r²SCAN with HSE06 band edges gives an Ir_Te center in paratellurite (tellurium dioxide) (remark: spin-orbit coupling matters here, and is left out; less sure for a partly filled d or f shell; an unsure finite-size correction; the carriers may be the host's own; a charge may not be stable; the host's gap may be too narrow) a charge-state transition level (5−/3−) referenced to the VBM of 3.56 eV and a charge-state transition level (5−/3−) under the CBM of 0.60 eV.
r²SCAN gives a nearest-neighbor Vac_O–Vac_O pair in ordered Hf₀.₅Zr₀.₅O₂ in Pc (on the O site with 2 Hf + 2 Zr neighbours at a mean 2.19 Å and the O site with 2 Hf + 2 Zr neighbours at a mean 2.19 Å, net spin 0 μB at charge 0 and 1 μB at charge -1, in a metastable form at charge 0) (remark: one charge is never the lowest (negative U); this method missed its lab check) a charge-state transition level (−/0) referenced to the VBM of 4.10 eV and a charge-state transition level (−/0) under the CBM of 0.36 eV.